Calculated properties

[HSE12s] InGaAs2 (Pmm2), P substituting for As (next to 3 Ga and 1 In), 1 in 12: calculated largest eigenvalue gap in the neighborhood of the Fermi level = 0.792 eV, calculated energy separation between the highest filled and lowest empty states = 0.792 eV; vs experiment: Ga0.5In0.5As (alloy): band gap = 0.8 eV (polycrystal, 100 K, direct, n = 5e16 to 2.5e18 cm-3, photoconductivity)
[HSE06 hybrid DFT] Ba2CaSnTe4 (P2/m): calculated largest eigenvalue gap in the neighborhood of the Fermi level = 2.124 eV, calculated energy separation between the highest filled and lowest empty states = 2.124 eV
[N12-SX] Cd5SSe3Te (Cm), point defect S_Se^{0} (site 2 of 3), 30-atom cell: calculated largest eigenvalue gap in the neighborhood of the Fermi level = 0.814 eV, calculated energy separation between the highest filled and lowest empty states = 0.814 eV
[GGA-PBEsol] Ba2V3O9 (P21) (remark: doubtful): calculated largest eigenvalue gap in the neighborhood of the Fermi level = 1.821 eV
[PBEsol+U+SOC] Li2O (Fm-3m): calculated largest eigenvalue gap in the neighborhood of the Fermi level = 4.862 eV, calculated energy separation between the highest filled and lowest empty states = 4.862 eV; vs experiment: band gap = 8.0 eV (single crystal)
[HSE06 hybrid DFT] kesterite SnZnCu2Se4, point defect Hf_Sn, 1 in 4: calculated largest eigenvalue gap in the neighborhood of the Fermi level = 1.083 eV, calculated energy separation between the highest filled and lowest empty states = 1.083 eV; vs experiment: undoped SnZnCu2Se4 (tetragonal, I-4): band gap = 1.0 eV
[optB88-vdW] PdPtS4 (P2_1/c): calculated largest eigenvalue gap in the neighborhood of the Fermi level = 0.389 eV, calculated energy separation between the highest filled and lowest empty states = 0.389 eV
[DD-r²SCANH] cubic perovskite TaKO3, point defect Cs_K, 14.3% Cs: calculated largest eigenvalue gap in the neighborhood of the Fermi level = 3.960 eV, calculated energy separation between the highest filled and lowest empty states = 3.960 eV; vs experiment: undoped TaKO3 (perovskite, cubic, Pm-3m): band gap = 3.62 eV (286 K, second of two analyses, Faraday effect)